First-principles data

HSE12s predicts that a neutral Rh vacancy in YRhGa (Pnma) (24-atom cell) has a N(E) within ~0.4 eV of EF of 0.466 states/eV per atom.
DFT-PBEsol gives a V_Sb⁰ center (site 1 of 2) in ordered InP₀.₅Sb₀.₅ (P3̄m1, no. 164) (cell size N_atoms = 36) a N(E) within ~0.4 eV of EF of 0.405 states/eV per atom.
r2SCAN+rVV10+SOC gives Pt₃TeS₃Se₂ (P3m1, no. 156) a N(E) within ~0.4 eV of EF of 0.193 states/eV per atom.
DFT-HSE06 predicts that Sc₃ZrSb₂ (P4̄m2, no. 115) has a N(E) within ~0.4 eV of EF of 0.544 states/eV per atom.
DFT (LDA) predicts that a Mg_Mn center in MnAu₄Al₂ (I4/mmm, no. 139) (1 in every 4 substituted) has a N(E) within ~0.4 eV of EF of 0.418 states/eV per atom, a spin polarization near the Fermi level of -5.97 %, a total magnetization of the cell of 3.535 μB and a maximum site-projected spin moment of 3.371 μB.
DFT-PBEsol predicts that MgNi₆Ga₈ (R3̄, no. 148) has a N(E) within ~0.4 eV of EF of 0.324 states/eV per atom.
DFT-r2SCAN predicts that a V_Si⁰ center in MgRhSi₂ (Cmcm, no. 63) (cell size N_atoms = 32) has a N(E) within ~0.4 eV of EF of 0.273 states/eV per atom.
HSE03 predicts that Y₂Pt₉Sb (P4/mmm, no. 123) has a N(E) within ~0.4 eV of EF of 0.393 states/eV per atom.
WC predicts that a neutral Ba-on-Mg antisite in BaMgGa3 (I-4m2) (25-atom cell) has a N(E) within ~0.4 eV of EF of 0.408 states/eV per atom.
DFT-PBEsol gives Cr₂CoGe (F4̄3m, no. 216) (remark: doubtful) a N(E) within ~0.4 eV of EF of 0.959 states/eV per atom, a spin polarization near the Fermi level of 67.30 % and a maximum site-projected spin moment of 1.613 μB.
DFT-HSE06 predicts that V₃Cr₅ (Cmmm, no. 65) has a N(E) within ~0.4 eV of EF of 0.567 states/eV per atom.
DFT-r2SCAN gives Ta₄VMoC₄ (P1̄, no. 2) a N(E) within ~0.4 eV of EF of 0.554 states/eV per atom.
DFT-HSE06 gives an Y_Sr center in SrPtPd₂As (C2/m, no. 12) (1 in every 6 substituted) a N(E) within ~0.4 eV of EF of 0.344 states/eV per atom.
r2SCAN+rVV10 gives an Al_Ta⁰ center (next to 3 Al, 3 Fe, 9 Mn and 1 Ta) in Ta₃Mn₇FeAl (P3m1, no. 156) (cell size N_atoms = 36) a N(E) within ~0.4 eV of EF of 0.897 states/eV per atom, a spin polarization near the Fermi level of 20.21 %, a total magnetization of the cell of 34.28 μB and a maximum site-projected spin moment of 2.306 μB.
N12 predicts that a Zr_Yb center (20-fold site) in YbCuAl₂ (C2/m, no. 12) (1 in every 9 substituted) has a N(E) within ~0.4 eV of EF of 0.442 states/eV per atom.
r2SCAN+D3(BJ)-ATM predicts that a V_Hf⁰ center in ordered Hf₀.₅Zr₀.₅Se₁.₅Te₀.₅ (P3̄m1, no. 164) (cell size N_atoms = 36) has a N(E) within ~0.4 eV of EF of 0.338 states/eV per atom.